Calculated properties

| Compound | Symmetry | Theory | Result |
|---|---|---|---|
| ScCoBN | #129 | r2SCAN | bulk modulus 228 GPa |
| Y<sub>5</sub>Pd<sub>2</sub>Te | #140 | r2SCAN | absorption of a small sphere in water (400 to 700 nm) 25 μm²/μm³; absorption of a small sphere in water (700 to 1350 nm) 6.1 μm²/μm³ |
| Nb3P6TeO24 | R3 | HSE06 | sizes of the largest moments within atomic spheres (Nb) 0.49 μB |
| Hf2WSi2 | P4/mbm | r2SCAN | mean interband ε2 from 800 to 2500 nm 36 |
| SnSb<sub>4</sub>Se<sub>7</sub> | #164 | r2SCAN | r2SCAN gap without the coupling 0.20 eV |
| Nd<sub>3</sub>Se<sub>4</sub> | #220 | r2SCAN+rVV10 | mean Bader charge (Nd) 1.75 e; mean Bader charge (Se) -1.31 e |
| Sr<sub>3</sub>Fe<sub>2</sub>O<sub>5</sub>Br<sub>2</sub> | #139 | r2SCAN+U+rVV10 | gap slope with pressure 4.1 meV/GPa; calculated gap slope with log volume -0.17 eV; calculated least direct gap slope with log volume -0.28 eV; log moment slope with log volume 0.02; hydrostatic bulk modulus 42.0 GPa |
| Zr<sub>4</sub>GaC<sub>2</sub>Sb | #187 | r2SCAN | shear modulus 77.7 GPa; Young's modulus 196 GPa; Poisson ratio 0.26; density 6.89 g/cm³; hydrostatic bulk modulus 137 GPa; universal anisotropy index 0.14 |
| KCuCoBr5 | C2/c | r2SCAN+U+rVV10 | mean Bader basin volume (K) 21.8 Å³; mean Bader basin volume (Cu) 12.4 Å³; mean Bader basin volume (Co) 13.8 Å³; mean Bader basin volume (Br) 36.1 Å³ |
| C<sub>15</sub>H<sub>14</sub>N<sub>2</sub>O<sub>2</sub> | #7 | r2SCAN+rVV10 | volume 9 Å³/atom |
| NaAg(CN)<sub>2</sub> | #15 | r2SCAN | hole mass (along b) 1.3 m_e; hole mass (along a) 1.5 m_e |
| Cs3NaCr2Br9 | P-3m1 | r2SCAN+U+rVV10 | mean Bader basin volume (Cs) 36.7 Å³; mean Bader basin volume (Na) 8.9 Å³; mean Bader basin volume (Cr) 11.2 Å³; mean Bader basin volume (Br) 35.6 Å³ |